{"formula": "Cu substituting for Co at the Σ5 (310)[001] symmetric tilt grain boundary in fluorite CoSi2", "case": "1.12 solute atoms per nm²", "xc": "DFT-r2SCAN", "remark": "not checked against measurements; a lower structure may exist", "segregation energy from the same sort of site in bulk CoSi2 (negative if bound) (most stable site) [eV]": -0.77}
{"formula": "a shorted capacitor of wurtzite GaN (0001) between B-ended ZrB2(0001) electrodes", "case": "8 cation planes thick, AlB2-type ZrB2 strained to fit the film, abrupt single-domain model, planes counted from the interface that the polarization points away from", "xc": "r2SCAN+rVV10", "remark": "not checked against measurements", "mean cation Bader charge in cation plane 1 [e]": 1.62, "mean cation Bader charge in cation plane 2 [e]": 1.61, "mean cation Bader charge in cation plane 3 [e]": 1.62, "mean cation Bader charge in cation plane 4 [e]": 1.62, "mean cation Bader charge in cation plane 5 [e]": 1.62, "mean cation Bader charge in cation plane 6 [e]": 1.62}
{"formula": "gaseous EtCHO", "case": "name: propanal", "xc": "ωB97X-D3(BJ)", "Hirshfeld charge on the CH3 group [e]": 0.03, "Hirshfeld charge on the CH2 group [e]": 0.03, "Hirshfeld charge on the CH group [e]": 0.18, "Hirshfeld charge on the O atom [e]": -0.24}
{"formula": "interstitial H at the Σ3 (112)[1-10] symmetric tilt grain boundary in CsCl-type NiAl", "case": "1.24 solute atoms per nm²", "xc": "DFT-PBEsol", "remark": "not checked against measurements", "segregation energy from the same sort of site in bulk NiAl (negative if bound) (most stable site) [eV]": -0.33}